Computed values

crystal & symmetry & system & theory & W-Si bond length (most elongated bond of this type) under a tensile strain of 0% [Å] & W-Si bond length (most elongated bond of this type) under a tensile strain of 1% [Å] & W-Si bond length (most elongated bond of this type) under a tensile strain of 2.5% [Å] & W-Si bond length (most elongated bond of this type) under a tensile strain of 5% [Å] & W-Si bond length (most elongated bond of this type) under a tensile strain of 7.5% [Å] \\
\hline
tungsten disilicide (WSi$_2$) & #139 & C11b-type, stress-relaxed [001] tensile test, constant hydrostatic P = 8 GPa, stress and strain referenced to the unstretched crystal at P & DFT (r2SCAN) & 2.585 & 2.612 & 2.652 & 2.722 & 2.793 \\